Relaxed structures from a DFT study of interstitial Na at the C core of the basal 90° Shockley partial in SiC (P63mc)

They can include metastable forms and reference structures, such as a clean host or a free molecule. Learned potentials proposed many of the starting structures, and made any amorphous part.

The defect in the dipole's cell (C448NaSi448, charge +1), relaxed in r2SCAN:
897
Lattice="19.5304 -20.1947 -1.4829 17.7455 20.1947 1.5496 0 0 12.3107" pbc="T T T"
C 7.013 -2.964 -0.1
Si 5.318 -2.275 -0.069
C 19.097 -17.975 -0.009
Si 20.895 -17.352 0.001
C 20.987 -15.459 0.013
C 15.688 -15.423 -0.002
Si 17.461 -14.801 0.007
Si 22.779 -14.835 0.021
C 17.499 -12.908 0.023
C 22.818 -12.93 0.035
Si 15.736 -12.274 0.02
Si 21.042 -12.29 0.033
Si 26.394 -12.309 0.05
C 10.431 -10.408 0.021
C 15.736 -10.394 0.032
C 21.053 -10.396 0.045
Si 13.963 -9.774 0.029
Si 19.272 -9.762 0.043
C 8.648 -7.95 -0.002
C 13.939 -7.895 0.041
Si 10.419 -7.351 0.026
C 10.413 -5.499 0.04
C 31.802 -5.317 0.036
Si 6.932 -4.853 -0.037
Si 28.174 -4.575 0.041
C 33.718 -2.814 0.01
C 28.164 -2.602 0.007
Si 31.952 -2.149 -0.01
C 26.401 -10.396 0.056
Si 24.619 -9.749 0.054
C 19.25 -7.866 0.056
C 24.614 -7.834 0.067
C 29.969 -7.823 0.055
Si 15.697 -7.259 0.05
Si 21.022 -7.233 0.064
Si 26.397 -7.178 0.069
C 15.648 -5.375 0.068
C 20.969 -5.342 0.082
C 26.38 -5.258 0.083
Si 12.15 -4.824 0.06
Si 17.398 -4.73 0.077
Si 22.738 -4.695 0.093
C 12.114 -2.944 0.093
C 17.292 -2.838 0.096
C 22.624 -2.802 0.121
Si 10.362 -2.423 0.104
Si 15.505 -2.221 0.094
Si 20.8 -2.189 0.11
Si 26.224 -2.076 0.134
C 15.312 -0.334 0.106
C 20.587 -0.306 0.129
Si 13.518 0.286 0.121
Si 18.786 0.321 0.111
Si 24.051 0.369 0.193
C 25.843 -0.221 0.302
C 10.016 -0.587 0.367
C 8.522 -0.538 1.03
C 29.613 -0.194 1.311
Si 7.908 -2.387 1.416
Si 4.598 0.226 1.449
Si 31.4 0.388 1.437
Si 18.238 -17.334 1.53
C 18.328 -15.444 1.544
Si 14.832 -14.773 1.539
Si 7.767 -7.357 1.53
C 7.781 -5.504 1.505
C 4.397 -2.897 1.473
C 30.988 -2.759 1.541
Si 2.667 -2.264 1.487
Si 34.648 -2.189 1.543
Si 29.2 -2.05 1.508
C 2.858 -0.362 1.489
C 34.86 -0.294 1.507
Si 36.656 0.33 1.53
C 4.964 2.146 1.498
C 31.582 2.277 1.509
Si 6.877 2.863 1.453
Si 33.354 2.884 1.527
Si 28.167 3.024 1.53
C 6.851 4.713 1.507
C 28.181 4.873 1.544
Si 29.95 5.455 1.545
C 12.21 9.786 1.55
Si 10.432 10.444 1.545
C 15.792 12.308 1.537
C 21.096 12.279 1.543
Si 17.575 12.924 1.537
Si 22.869 12.88 1.542
Si 12.236 12.976 1.533
C 17.628 14.817 1.521
C 22.904 14.761 1.523
Si 19.414 15.435 1.517
Si 14.085 15.483 1.515
C 19.526 17.334 1.496
Si 17.783 17.985 1.496
Si 20.109 -14.816 1.552
C 14.857 -12.89 1.556
C 20.152 -12.918 1.567
C 25.493 -12.945 1.582
Si 13.092 -12.266 1.553
Si 18.383 -12.284 1.565
Si 23.713 -12.297 1.577
C 13.087 -10.398 1.565
C 18.389 -10.396 1.578
C 23.726 -10.393 1.589
Si 11.312 -9.796 1.564
Si 16.614 -9.764 1.575
Si 21.942 -9.757 1.588
Si 27.292 -9.745 1.598
C 11.297 -7.929 1.572
C 16.588 -7.874 1.588
C 21.928 -7.854 1.601
C 27.293 -7.819 1.604
Si 13.054 -7.292 1.583
Si 18.353 -7.245 1.597
Si 23.706 -7.212 1.608
Si 29.076 -7.169 1.593
C 13.021 -5.418 1.603
C 18.298 -5.357 1.615
C 23.665 -5.313 1.626
C 29.086 -5.236 1.582
Si 9.542 -4.91 1.579
Si 14.761 -4.754 1.611
Si 20.057 -4.716 1.625
Si 30.915 -4.66 1.572
Si 25.443 -4.647 1.632
C 9.57 -3.078 1.617
C 14.676 -2.863 1.635
C 19.942 -2.823 1.646
Si 12.907 -2.265 1.637
Si 18.138 -2.204 1.64
C 10.593 2.115 1.595
C 15.958 2.204 1.628
C 21.257 2.228 1.639
C 26.432 2.392 1.639
Si 12.369 2.801 1.607
Si 17.72 2.838 1.626
Si 22.994 2.876 1.642
C 12.272 4.696 1.587
C 17.628 4.727 1.603
C 22.928 4.761 1.609
Si 8.67 5.323 1.554
Si 14.051 5.347 1.59
Si 19.392 5.364 1.603
Si 24.67 5.433 1.596
C 8.649 7.236 1.551
C 14.006 7.249 1.573
C 19.346 7.256 1.582
C 24.648 7.303 1.578
C 29.956 7.325 1.561
Si 12.22 7.879 1.563
Si 17.566 7.879 1.577
Si 22.873 7.892 1.58
Si 28.183 7.927 1.563
C 17.55 9.769 1.56
C 22.857 9.765 1.564
Si 15.776 10.407 1.553
Si 21.089 10.392 1.56
Si 26.399 10.381 1.562
C 25.351 -2.747 1.669
Si 23.49 -2.158 1.666
C 12.73 -0.371 1.672
C 17.941 -0.318 1.652
C 23.224 -0.28 1.717
Si 10.965 0.221 1.722
Si 16.138 0.31 1.653
Si 21.427 0.337 1.674
Na 6.736 0.553 1.751
Si 26.624 0.546 1.884
Si 28.827 0.552 2.814
C 6.965 -3.032 2.929
Si 8.537 0.187 2.949
Si 6.918 -4.883 3.021
Si 5.257 -2.373 3.047
C 32.224 -0.263 2.989
Si 2.008 0.311 3.03
Si 34.019 0.349 3.041
C 7.896 2.139 2.986
C 2.235 2.197 3.019
C 29.008 2.398 3.048
Si 4.059 2.809 3.028
C 4.137 4.709 3.037
C 16.873 17.356 3.038
C 19.095 -17.976 3.069
Si 20.893 -17.352 3.078
C 20.986 -15.459 3.088
C 15.689 -15.423 3.075
Si 17.462 -14.802 3.085
Si 22.778 -14.834 3.094
C 17.5 -12.909 3.1
C 22.817 -12.929 3.111
Si 15.736 -12.274 3.097
Si 21.042 -12.29 3.109
Si 26.394 -12.312 3.128
C 10.429 -10.407 3.099
C 15.736 -10.394 3.11
C 21.053 -10.396 3.123
C 26.401 -10.398 3.133
Si 13.963 -9.774 3.108
Si 19.273 -9.762 3.12
Si 24.619 -9.75 3.132
C 8.645 -7.942 3.08
C 13.941 -7.894 3.12
C 19.251 -7.866 3.134
C 24.614 -7.834 3.144
C 29.969 -7.824 3.133
Si 10.413 -7.334 3.111
Si 15.698 -7.258 3.13
Si 21.023 -7.234 3.142
Si 26.397 -7.178 3.147
C 10.399 -5.473 3.13
C 15.647 -5.374 3.149
C 31.803 -5.317 3.113
Si 12.136 -4.801 3.139
Si 28.174 -4.575 3.119
C 33.72 -2.814 3.087
C 28.164 -2.602 3.085
Si 31.953 -2.15 3.067
C 34.2 2.239 3.065
Si 9.668 2.793 3.111
Si 30.765 2.947 3.054
C 9.586 4.687 3.103
C 14.955 4.716 3.138
C 20.285 4.736 3.147
C 25.55 4.835 3.137
C 30.813 4.82 3.08
Si 5.935 5.34 3.053
Si 11.367 5.336 3.121
Si 16.727 5.356 3.138
Si 22.039 5.381 3.144
Si 27.304 5.471 3.093
C 11.331 7.244 3.105
C 16.68 7.253 3.118
C 22.001 7.267 3.122
C 27.299 7.332 3.1
Si 9.544 7.878 3.094
Si 14.896 7.878 3.112
Si 20.225 7.88 3.118
Si 25.523 7.915 3.113
C 9.54 9.794 3.085
C 14.883 9.775 3.095
C 20.207 9.763 3.101
C 25.513 9.777 3.105
Si 13.106 10.42 3.089
Si 18.436 10.398 3.096
Si 23.738 10.382 3.1
C 13.121 12.33 3.075
C 18.448 12.292 3.079
C 23.737 12.256 3.084
Si 14.912 12.942 3.073
Si 20.224 12.904 3.079
C 14.962 14.838 3.057
C 20.269 14.793 3.061
Si 22.048 15.396 3.054
Si 16.76 15.457 3.057
C 20.97 -5.342 3.161
C 26.38 -5.258 3.16
Si 17.398 -4.729 3.157
Si 22.739 -4.695 3.171
C 12.082 -2.911 3.17
C 17.289 -2.836 3.178
C 22.624 -2.802 3.2
Si 10.325 -2.349 3.156
Si 15.499 -2.219 3.181
Si 20.8 -2.189 3.19
Si 26.224 -2.076 3.212
C 15.293 -0.332 3.207
C 20.587 -0.305 3.208
Si 13.486 0.288 3.235
Si 18.786 0.322 3.193
C 13.274 2.18 3.172
C 18.618 2.214 3.17
C 23.872 2.26 3.188
Si 15.048 2.825 3.164
Si 20.369 2.85 3.172
Si 25.574 2.973 3.175
C 5.575 -0.554 3.255
C 10.185 -0.454 3.274
Si 24.051 0.369 3.271
C 25.843 -0.221 3.38
C 7.195 -0.529 4.024
C 29.614 -0.194 4.388
Si 7.694 -2.371 4.481
Si 31.401 0.388 4.514
C 4.946 2.146 4.546
Si 6.825 2.745 4.515
Si 18.238 -17.335 4.609
C 23.662 -15.481 4.628
C 18.329 -15.444 4.622
Si 14.833 -14.774 4.616
Si 20.11 -14.816 4.63
C 14.857 -12.89 4.633
C 20.153 -12.918 4.645
Si 13.091 -12.266 4.631
Si 18.383 -12.284 4.642
C 13.086 -10.397 4.642
Si 11.312 -9.794 4.639
C 11.298 -7.928 4.644
Si 7.763 -7.343 4.613
C 7.761 -5.48 4.59
Si 9.502 -4.841 4.644
Si 30.915 -4.66 4.649
C 4.372 -2.948 4.588
C 30.989 -2.759 4.618
Si 2.662 -2.248 4.572
Si 34.647 -2.189 4.622
Si 29.201 -2.05 4.585
C 2.833 -0.345 4.559
C 34.856 -0.295 4.588
Si 4.621 0.254 4.604
Si 36.65 0.328 4.613
C 31.583 2.276 4.586
Si 33.356 2.883 4.605
Si 28.167 3.024 4.608
C 6.837 4.663 4.565
C 28.181 4.873 4.622
Si 8.645 5.297 4.63
Si 29.95 5.456 4.622
C 8.643 7.224 4.629
C 29.956 7.326 4.639
Si 12.217 7.875 4.647
Si 28.182 7.928 4.641
C 12.209 9.784 4.631
C 17.549 9.767 4.637
C 22.857 9.765 4.642
Si 10.431 10.443 4.625
Si 15.775 10.406 4.632
Si 21.086 10.388 4.638
Si 26.398 10.386 4.642
C 15.791 12.306 4.615
C 21.09 12.272 4.621
Si 17.573 12.921 4.615
Si 22.861 12.871 4.62
Si 12.236 12.975 4.612
C 22.887 14.745 4.602
C 17.624 14.814 4.599
Si 19.41 15.427 4.6
Si 14.086 15.483 4.593
C 19.518 17.325 4.581
Si 17.777 17.982 4.575
C 17.964 19.881 4.555
C 25.493 -12.953 4.656
Si 23.715 -12.3 4.654
C 18.389 -10.396 4.655
C 23.727 -10.396 4.667
Si 16.614 -9.764 4.653
Si 21.943 -9.759 4.665
Si 27.292 -9.747 4.675
C 16.589 -7.874 4.666
C 21.928 -7.855 4.679
C 27.293 -7.821 4.682
Si 13.052 -7.287 4.658
Si 18.354 -7.244 4.675
Si 23.706 -7.212 4.686
Si 29.075 -7.17 4.671
C 13.014 -5.409 4.676
C 18.298 -5.356 4.693
C 23.665 -5.314 4.704
C 29.086 -5.237 4.66
Si 14.753 -4.748 4.688
Si 20.057 -4.716 4.703
Si 25.444 -4.647 4.71
C 9.461 -2.941 4.668
C 14.654 -2.854 4.713
C 19.941 -2.823 4.725
C 25.352 -2.747 4.747
Si 12.873 -2.251 4.722
Si 18.136 -2.202 4.72
Si 23.49 -2.158 4.744
C 17.938 -0.316 4.734
Si 16.133 0.312 4.74
C 10.551 2.123 4.702
C 15.956 2.204 4.71
C 21.258 2.228 4.717
C 26.433 2.392 4.717
Si 12.344 2.789 4.706
Si 17.719 2.839 4.706
Si 22.995 2.876 4.72
C 12.262 4.687 4.669
C 17.628 4.727 4.682
C 22.929 4.761 4.687
Si 14.044 5.341 4.673
Si 19.391 5.364 4.681
Si 24.67 5.433 4.674
C 14.003 7.246 4.653
C 19.345 7.256 4.66
C 24.647 7.304 4.655
Si 17.565 7.878 4.655
Si 22.873 7.893 4.658
C 12.608 -0.366 4.8
C 23.225 -0.28 4.795
Si 21.428 0.337 4.752
Si 10.757 0.228 4.876
Si 26.624 0.546 4.961
Si 7.17 0.214 5.834
Si 28.828 0.552 5.891
C 19.097 -17.974 6.148
Si 6.898 -4.867 6.12
C 6.933 -3.002 6.067
Si 5.244 -2.29 6.119
Si 31.953 -2.15 6.146
C 5.411 -0.386 6.139
C 32.224 -0.263 6.069
Si 2.01 0.309 6.105
Si 34.018 0.348 6.121
C 7.649 2.086 6.056
C 2.233 2.2 6.095
C 34.2 2.238 6.143
C 29.008 2.398 6.126
Si 4.054 2.817 6.092
Si 30.766 2.947 6.132
Si 5.937 5.324 6.114
C 14.961 14.837 6.136
C 20.258 14.779 6.143
Si 16.759 15.456 6.136
C 16.87 17.355 6.118
Si 20.895 -17.35 6.156
C 20.986 -15.457 6.167
C 15.689 -15.423 6.153
Si 17.462 -14.802 6.163
Si 22.778 -14.833 6.172
C 17.5 -12.908 6.178
C 22.818 -12.928 6.189
Si 15.736 -12.273 6.175
Si 21.043 -12.291 6.187
Si 26.392 -12.317 6.203
C 10.428 -10.406 6.174
C 15.735 -10.394 6.187
C 21.053 -10.396 6.2
C 26.4 -10.401 6.21
Si 13.962 -9.772 6.184
Si 19.273 -9.762 6.198
Si 24.619 -9.752 6.209
C 8.643 -7.941 6.155
C 13.939 -7.892 6.194
C 19.251 -7.866 6.212
C 24.614 -7.835 6.222
C 29.969 -7.826 6.211
Si 10.409 -7.327 6.171
Si 15.697 -7.256 6.205
Si 21.023 -7.234 6.22
Si 26.397 -7.179 6.224
C 10.388 -5.461 6.176
C 15.644 -5.372 6.224
C 20.97 -5.342 6.238
C 26.38 -5.259 6.238
C 31.802 -5.318 6.191
Si 12.126 -4.799 6.211
Si 17.395 -4.728 6.234
Si 22.739 -4.695 6.248
Si 28.174 -4.576 6.196
C 12.053 -2.912 6.239
C 33.719 -2.814 6.166
C 28.164 -2.602 6.162
C 18.619 2.215 6.248
Si 9.542 2.68 6.198
Si 15.042 2.822 6.244
C 9.529 4.619 6.184
C 14.951 4.713 6.217
C 20.286 4.737 6.225
C 25.551 4.835 6.214
C 30.813 4.82 6.157
Si 11.331 5.298 6.199
Si 16.724 5.354 6.216
Si 22.039 5.381 6.221
Si 27.304 5.471 6.171
C 11.315 7.221 6.182
C 16.679 7.251 6.197
C 22.001 7.266 6.2
C 27.298 7.332 6.178
Si 9.536 7.868 6.171
Si 14.893 7.875 6.191
Si 20.224 7.879 6.197
Si 25.523 7.916 6.19
C 9.538 9.789 6.162
C 14.883 9.772 6.174
C 20.205 9.761 6.18
C 25.512 9.778 6.182
Si 13.106 10.419 6.168
Si 18.434 10.395 6.174
Si 23.738 10.384 6.179
C 13.12 12.329 6.154
C 18.444 12.287 6.158
C 23.736 12.258 6.163
Si 14.911 12.942 6.152
Si 20.218 12.897 6.158
Si 22.034 15.372 6.15
C 17.282 -2.835 6.254
C 22.625 -2.802 6.277
Si 10.283 -2.361 6.253
Si 15.488 -2.216 6.255
Si 20.801 -2.189 6.267
Si 26.225 -2.076 6.289
C 15.27 -0.33 6.282
C 20.588 -0.305 6.286
Si 13.448 0.284 6.318
Si 18.787 0.323 6.27
Si 24.053 0.369 6.348
C 13.267 2.177 6.254
C 23.873 2.26 6.265
Si 20.369 2.851 6.25
Si 25.574 2.973 6.253
C 9.845 -0.53 6.498
C 25.845 -0.22 6.457
C 8.239 -0.562 7.121
C 29.614 -0.194 7.466
Si 7.855 -2.395 7.554
C 2.85 -0.33 7.648
Si 31.401 0.388 7.593
C 4.915 2.179 7.639
Si 6.759 2.771 7.606
C 17.96 19.883 7.641
Si 18.24 -17.334 7.687
C 23.658 -15.475 7.714
C 18.329 -15.443 7.701
Si 14.832 -14.773 7.693
Si 20.111 -14.816 7.709
C 14.857 -12.89 7.71
C 20.154 -12.918 7.724
C 25.492 -12.949 7.738
Si 13.091 -12.265 7.708
Si 18.384 -12.284 7.72
Si 23.714 -12.299 7.733
C 13.085 -10.396 7.719
C 18.389 -10.396 7.733
C 23.726 -10.395 7.745
Si 11.31 -9.793 7.712
Si 16.614 -9.764 7.73
Si 21.942 -9.758 7.743
C 11.294 -7.924 7.712
C 16.588 -7.874 7.742
Si 7.761 -7.348 7.691
Si 13.05 -7.288 7.731
Si 29.075 -7.17 7.748
C 7.767 -5.489 7.667
C 13.011 -5.413 7.746
C 29.086 -5.237 7.737
Si 9.528 -4.897 7.73
Si 30.915 -4.66 7.727
C 4.384 -2.902 7.66
C 30.988 -2.759 7.696
Si 2.665 -2.23 7.655
Si 34.647 -2.188 7.702
Si 29.2 -2.05 7.663
C 34.856 -0.294 7.669
Si 4.648 0.291 7.651
Si 36.652 0.329 7.694
C 31.583 2.277 7.664
Si 33.356 2.883 7.683
Si 28.167 3.024 7.685
C 6.82 4.674 7.655
C 12.246 4.674 7.745
C 28.181 4.873 7.7
Si 8.631 5.285 7.709
Si 14.033 5.334 7.748
Si 29.95 5.456 7.7
C 8.64 7.216 7.707
C 13.998 7.24 7.73
C 19.345 7.255 7.739
C 24.648 7.303 7.733
C 29.955 7.326 7.716
Si 12.21 7.865 7.721
Si 17.565 7.877 7.733
Si 22.873 7.893 7.735
Si 28.182 7.928 7.718
C 12.207 9.778 7.707
C 17.549 9.766 7.716
C 22.857 9.765 7.72
Si 10.43 10.439 7.701
Si 15.775 10.405 7.71
Si 21.086 10.387 7.716
Si 26.397 10.387 7.718
C 15.791 12.306 7.694
C 21.089 12.27 7.7
Si 17.573 12.922 7.694
Si 22.86 12.867 7.702
Si 12.236 12.975 7.689
C 22.883 14.735 7.69
C 17.623 14.815 7.679
Si 19.409 15.433 7.68
Si 14.085 15.483 7.671
C 19.516 17.332 7.666
Si 17.776 17.985 7.658
Si 27.292 -9.748 7.752
C 21.928 -7.855 7.757
C 27.293 -7.821 7.759
Si 18.353 -7.244 7.752
Si 23.706 -7.212 7.763
C 18.297 -5.356 7.769
C 23.665 -5.314 7.781
Si 14.75 -4.749 7.762
Si 20.057 -4.716 7.779
Si 25.444 -4.647 7.787
C 9.537 -3.06 7.771
C 14.645 -2.855 7.785
C 19.94 -2.823 7.801
C 25.352 -2.748 7.824
Si 12.859 -2.256 7.792
Si 18.135 -2.202 7.794
Si 23.491 -2.158 7.821
C 17.935 -0.316 7.807
Si 16.127 0.311 7.81
Si 21.431 0.337 7.828
C 10.514 2.091 7.772
C 15.956 2.203 7.785
C 21.26 2.228 7.794
C 26.433 2.392 7.794
Si 12.318 2.774 7.775
Si 17.718 2.838 7.782
Si 22.996 2.877 7.797
C 17.627 4.726 7.759
C 22.929 4.761 7.764
Si 19.391 5.364 7.759
Si 24.67 5.433 7.751
C 12.566 -0.373 7.867
C 23.227 -0.28 7.872
Si 10.689 0.196 7.963
Si 26.624 0.546 8.04
Si 7.452 0.212 8.86
Si 28.827 0.552 8.969
C 6.994 -2.975 9.13
C 5.587 -0.369 9.111
C 32.223 -0.262 9.147
C 7.682 2.102 9.12
C 19.097 -17.973 9.229
Si 20.896 -17.349 9.236
C 20.986 -15.457 9.25
C 15.689 -15.422 9.23
Si 17.462 -14.801 9.24
C 8.645 -7.945 9.233
Si 6.921 -4.855 9.192
C 33.718 -2.814 9.244
C 28.164 -2.602 9.24
Si 5.306 -2.267 9.164
Si 31.952 -2.149 9.224
Si 2.025 0.315 9.181
Si 34.017 0.349 9.2
C 2.231 2.206 9.181
C 34.201 2.239 9.222
C 29.008 2.398 9.203
Si 4.045 2.827 9.179
Si 30.765 2.947 9.209
C 30.813 4.821 9.235
Si 5.931 5.333 9.198
Si 27.304 5.471 9.248
Si 9.536 7.867 9.246
C 9.538 9.788 9.239
Si 13.105 10.417 9.243
C 13.12 12.328 9.23
C 18.448 12.292 9.235
C 23.736 12.253 9.243
Si 14.911 12.942 9.229
Si 20.222 12.904 9.235
C 14.961 14.838 9.214
C 20.266 14.792 9.222
Si 22.042 15.399 9.222
Si 16.759 15.458 9.215
C 16.87 17.356 9.199
Si 22.779 -14.833 9.256
C 17.5 -12.908 9.256
C 22.818 -12.929 9.271
Si 15.736 -12.273 9.252
Si 21.043 -12.29 9.266
Si 26.394 -12.312 9.281
C 10.43 -10.406 9.251
C 15.735 -10.394 9.265
C 21.053 -10.396 9.278
C 26.4 -10.398 9.289
Si 13.962 -9.774 9.26
Si 19.273 -9.762 9.275
Si 24.619 -9.75 9.287
C 13.939 -7.894 9.269
C 19.251 -7.866 9.289
C 24.614 -7.834 9.3
C 29.969 -7.825 9.288
Si 10.416 -7.347 9.255
Si 15.696 -7.257 9.281
Si 21.023 -7.234 9.297
Si 26.397 -7.179 9.302
C 10.405 -5.494 9.267
C 15.644 -5.373 9.298
C 20.97 -5.342 9.315
C 26.38 -5.258 9.316
C 31.802 -5.317 9.269
Si 12.137 -4.815 9.292
Si 17.395 -4.728 9.309
Si 22.739 -4.695 9.325
Si 28.174 -4.576 9.274
C 12.083 -2.929 9.327
C 17.283 -2.835 9.328
Si 10.321 -2.405 9.34
Si 15.489 -2.218 9.326
Si 20.801 -2.189 9.343
C 15.269 -0.332 9.349
Si 18.79 0.322 9.342
C 13.262 2.172 9.319
C 18.621 2.214 9.323
C 23.873 2.26 9.343
Si 9.555 2.693 9.271
Si 15.039 2.82 9.315
Si 20.371 2.851 9.327
Si 25.574 2.973 9.331
C 9.535 4.625 9.264
C 14.948 4.711 9.291
C 20.286 4.737 9.302
C 25.551 4.834 9.292
Si 11.331 5.299 9.276
Si 16.723 5.354 9.292
Si 22.04 5.381 9.299
C 11.316 7.221 9.261
C 16.677 7.251 9.274
C 22.001 7.267 9.277
C 27.298 7.332 9.255
Si 14.892 7.873 9.266
Si 20.225 7.879 9.275
Si 25.524 7.915 9.267
C 14.882 9.771 9.25
C 20.206 9.762 9.258
C 25.513 9.777 9.259
Si 18.436 10.397 9.252
Si 23.738 10.381 9.257
C 22.625 -2.802 9.354
Si 26.224 -2.076 9.367
C 20.59 -0.305 9.36
Si 13.443 0.28 9.377
Si 24.053 0.369 9.426
C 25.844 -0.22 9.535
C 9.906 -0.568 9.614
C 8.341 -0.564 10.254
C 29.612 -0.194 10.544
Si 7.89 -2.402 10.643
C 7.774 -5.488 10.745
C 4.42 -2.887 10.715
Si 2.692 -2.229 10.72
Si 29.2 -2.05 10.741
C 2.915 -0.329 10.703
C 34.858 -0.294 10.746
Si 4.751 0.283 10.678
Si 31.399 0.388 10.67
C 4.944 2.173 10.71
C 31.583 2.277 10.742
Si 6.783 2.769 10.677
C 6.829 4.674 10.734
Si 14.085 15.483 10.749
C 19.522 17.337 10.745
Si 17.781 17.988 10.737
C 17.97 19.885 10.722
Si 18.237 -17.333 10.764
C 18.328 -15.442 10.779
Si 14.832 -14.773 10.771
Si 20.109 -14.815 10.787
C 14.858 -12.891 10.788
C 20.152 -12.917 10.802
C 25.493 -12.946 10.816
Si 13.092 -12.266 10.786
Si 18.383 -12.284 10.798
Si 23.713 -12.297 10.812
C 13.088 -10.399 10.797
C 18.389 -10.395 10.811
C 23.726 -10.394 10.823
Si 11.313 -9.799 10.793
Si 16.613 -9.764 10.807
Si 21.942 -9.758 10.821
Si 27.292 -9.745 10.83
C 11.3 -7.936 10.796
C 16.587 -7.874 10.82
C 21.928 -7.855 10.834
C 27.293 -7.82 10.837
Si 7.764 -7.349 10.767
Si 13.054 -7.296 10.81
Si 18.352 -7.244 10.829
Si 23.706 -7.212 10.841
Si 29.075 -7.17 10.826
C 13.021 -5.423 10.826
C 18.297 -5.357 10.846
C 29.086 -5.236 10.815
Si 9.541 -4.915 10.812
Si 14.757 -4.753 10.841
Si 30.914 -4.66 10.805
C 30.987 -2.759 10.774
Si 34.647 -2.188 10.779
Si 36.655 0.331 10.769
C 10.537 2.085 10.843
Si 12.334 2.777 10.847
Si 33.355 2.884 10.76
Si 28.167 3.024 10.763
C 12.253 4.677 10.821
C 17.629 4.727 10.835
C 22.929 4.761 10.842
C 28.181 4.873 10.777
Si 8.639 5.293 10.786
Si 14.038 5.337 10.824
Si 19.392 5.364 10.835
Si 24.67 5.433 10.829
Si 29.95 5.456 10.777
C 8.642 7.221 10.786
C 14 7.242 10.807
C 19.346 7.256 10.816
C 24.647 7.303 10.81
C 29.956 7.326 10.794
Si 12.213 7.869 10.797
Si 17.566 7.878 10.81
Si 22.873 7.892 10.813
Si 28.182 7.928 10.795
C 12.208 9.78 10.783
C 17.55 9.768 10.793
C 22.857 9.764 10.799
Si 10.431 10.442 10.776
Si 15.776 10.406 10.786
Si 21.088 10.39 10.793
Si 26.397 10.384 10.796
C 15.792 12.307 10.771
C 21.094 12.277 10.777
Si 17.575 12.925 10.771
Si 22.866 12.878 10.777
Si 12.236 12.975 10.766
C 17.627 14.817 10.757
C 22.898 14.755 10.76
Si 19.413 15.439 10.757
C 23.665 -5.313 10.859
Si 20.057 -4.716 10.856
Si 25.444 -4.647 10.865
C 9.562 -3.081 10.859
C 14.665 -2.86 10.864
C 19.942 -2.824 10.877
C 25.352 -2.747 10.902
Si 12.887 -2.264 10.872
Si 18.138 -2.203 10.869
Si 23.49 -2.158 10.899
C 12.616 -0.376 10.943
C 17.944 -0.318 10.877
Si 16.142 0.31 10.874
Si 21.429 0.337 10.906
C 15.961 2.203 10.855
C 21.258 2.228 10.871
C 26.433 2.392 10.872
Si 17.721 2.839 10.856
Si 22.995 2.876 10.875
C 23.225 -0.28 10.95
Si 10.764 0.182 11.045
Si 26.624 0.546 11.118
Si 7.633 0.203 11.884
Si 28.827 0.552 12.047
C 5.611 -0.38 12.205
C 32.223 -0.262 12.224
Si 2.04 0.312 12.23
C 7.725 2.113 12.198
Si 34.016 0.35 12.275
C 2.245 2.198 12.259
C 34.199 2.24 12.299
C 29.008 2.398 12.281
Si 9.603 2.713 12.343
Si 4.068 2.81 12.258
Si 30.765 2.947 12.287
C 9.551 4.639 12.34
C 4.139 4.708 12.279
C 30.813 4.821 12.312
Si 5.936 5.34 12.27
Si 27.304 5.471 12.326
C 11.322 7.229 12.338
C 27.299 7.333 12.333
Si 9.541 7.877 12.321
Si 14.896 7.877 12.342
Si 25.523 7.914 12.345
C 9.54 9.793 12.316
C 14.883 9.774 12.327
C 20.207 9.764 12.335
C 25.512 9.775 12.337
Si 13.106 10.421 12.319
Si 18.437 10.399 12.329
Si 23.738 10.383 12.334
C 13.121 12.33 12.307
C 18.451 12.295 12.312
C 23.737 12.257 12.318
Si 14.912 12.943 12.306
Si 20.227 12.909 12.312
C 14.962 14.838 12.291
C 20.277 14.798 12.296
Si 22.056 15.41 12.291
Si 16.76 15.458 12.291
C 16.87 17.356 12.275
C 13.288 2.179 12.389
C 18.618 2.214 12.401
C 23.872 2.26 12.421
Si 15.054 2.827 12.388
Si 20.369 2.85 12.405
Si 25.574 2.973 12.408
C 14.957 4.717 12.367
C 20.285 4.736 12.379
C 25.551 4.835 12.37
Si 11.347 5.312 12.352
Si 16.728 5.357 12.368
Si 22.039 5.381 12.377
C 16.681 7.253 12.35
C 22.001 7.266 12.355
Si 20.225 7.881 12.352
C 17.985 19.883 13.789
